formula & functional & remark & result \\
\hline
NbAs(101) on top of HgCdTe₂(001) [zincblende (100)] & r2SCAN+rVV10 & this method failed a lab check: work of separation & work of interfacial separation 1.33 J m⁻² \\
AlSb(110) on top of MoO₃(100) & r2SCAN+rVV10 & - & work of interfacial separation 0.97 J m⁻²; minimum atom–atom distance between film and substrate 1.72 Å; interface dipole potential -2.17 eV \\
WN(101̄0) on top of HoAs(100) & r2SCAN+rVV10 & - & work of interfacial separation 0.98 J m⁻²; minimum atom–atom distance between film and substrate 2.63 Å; CPD 1.01 eV \\
NbGe₂(101̄0) on top of LaYO₃(100) & r2SCAN+rVV10 & this method failed a lab check: work of separation & work of interfacial separation 1.64 J m⁻² \\
BaSiO₃(001) on top of GaP(100) & r2SCAN+rVV10 & - & work of interfacial separation 0.91 J m⁻²; minimum atom–atom distance between film and substrate 1.92 Å; interface dipole potential -2.41 eV \\
Ge(110) on top of Ba₃V₂O₈(011̄2) & r2SCAN+rVV10 & - & work of interfacial separation 0.80 J m⁻²; minimum atom–atom distance between film and substrate 2.00 Å; interface dipole potential 2.17 eV \\
BeTe(110) on top of CuInS₂(110), lattice match 3 & r2SCAN+rVV10 & - & work of separation (WoS) 0.26 J m⁻²; d_min across the interface 2.07 Å; interface dipole energy -0.26 eV \\
Nb₅Se₄(110) on top of TiRu(100) & r2SCAN+rVV10 & - & work of interfacial separation 2.36 J m⁻²; minimum atom–atom distance between film and substrate 2.39 Å; CPD -0.01 eV \\